First-principles data

B2GP-PLYP-D3(BJ)//ωB97X-D3(BJ) gives the gas-phase dissociative ionization e⁻ + ZnEt(SH) → ZnEt + SH⁺ + 2 e⁻ (remark: not checked against measurements) a reaction threshold energy from thermochemistry at 0 K of 13.89 eV. PBE0-D3(BJ)/SMD//B3LYP-D4 predicts that aqueous-phase Ge–O bond scission by HF + H3O⁺ in the GeO2 model cluster GeCl3-OGeH3 (1 M pre-complexed etchant, +3 explicit H2O, associative route) (remark: this method missed its lab check) has a Gibbs energy change ΔG for forming the prereaction complex from the separated reactants at 25 °C of 33.6 kJ mol⁻¹, a ΔG_TS1 referenced to the separate reactants (Ge–F bond making and H transfer, T = 25 °C) of 53.3 kJ mol⁻¹, a Gibbs free energy of the first intermediate (adduct) relative to the separated reactants at 25 °C of 40.3 kJ mol⁻¹, a ΔG of the second intermediate vs. separated reactants (adduct, 25 °C) of 37.5 kJ mol⁻¹, a free energy of the third transition state (Ge–O bond forming, hydrogen transfer) with respect to the isolated reactants at 25 °C of 49.2 kJ mol⁻¹ and a G(INT3, adduct) − G(separated reactants) at 25 °C of 45.0 kJ mol⁻¹. r2SCAN predicts that an O vacancy with added F near the interface of amorphous Al2O3 on amorphous InGaZnO4 (2.0 Å into the amorphous Al2O3 from interface 2) (remark: one site in one model; shallow levels aren't counted) has a Fermi-level-independent charge state in the band gap of amorphous InGaZnO4 of 1 e. PBEsol on HSE06 geometries predicts that an O vacancy (charge 0; 1.3 Å into the amorphous SiO2 from the Si/SiO2 interface at the channel's lower face; nearest its centre are Si at 1.5 Å, Si at 1.5 Å and O at 2.5 Å) in a stack of HfO2/SiO2 on Si(001) (remark: atoms' shifts narrowly missed their lab check; one small model of the interface) has an initial-state O 1s BE with the defect minus that without it, for one atom 3.4 Å from the defect center of 0.04 eV, an initial-state Si 2p BE with the defect minus that without it, for one atom 3.4 Å from the defect center of 0.13 eV, an initial-state Si 2p BE with the defect minus that without it, for one atom 3.5 Å from the defect center of 0.11 eV, an initial-state Si 2p BE with the defect minus that without it, for one atom 3.6 Å from the defect center of -0.02 eV, an initial-state O 1s BE with the defect minus that without it, for one atom 3.8 Å from the defect center of 0.01 eV and an initial-state Si 2p BE with the defect minus that without it, for one atom 4.0 Å from the defect center of 0.03 eV.